{"formula": "gaseous ZnEtBr", "case": "name: bromo(ethyl)zinc", "xc": "ωB97M-V//ωB97X-D3(BJ)", "C 2p share of the orbital emptied by vertical ionization [%]": 57, "Br 4p share of the orbital emptied by vertical ionization [%]": 19, "H 1s share of the orbital emptied by vertical ionization [%]": 11, "Zn 4s share of the orbital emptied by vertical ionization [%]": 7, "share of the orbital emptied by vertical ionization that lies outside the free atoms' occupied shells [%]": 4, "root-mean-square radius of the orbital emptied by vertical ionization [Å]": 2.1}
{"formula": "gas-phase reaction [SnF2]2 → 2 SnF2", "xc": "r2SCAN-D4//PBE0-D3(BJ)", "dissociation enthalpy at 298 K [kJ/mol]": 161.6}